Simulation summary

According to PBE, orthorhombic Nb2O5 (Pbam) (-0.75% biaxial strain in the (001) plane) has a longest distance from Nb to its first shell of neighbours of 2.105 Å and a strain normal to the (001) plane of -0.221 %. At the PBE level, orthorhombic NbW2 (Fmmm) shows a longest distance from Nb to its first shell of neighbours of 2.820 Å. According to PBE, monoclinic NbTi3O8 (C2/m) (+1.5% biaxial strain in the (001) plane) has a longest distance from Nb to its first shell of neighbours of 2.024 Å and a strain normal to the (001) plane of -1.813 %. According to PBE, monoclinic Ta3NbO10 (Pm) (-1% uniaxial strain along [010]) has a longest distance from Nb to its first shell of neighbours of 2.260 Å and a mean transverse strain of 0.127 %.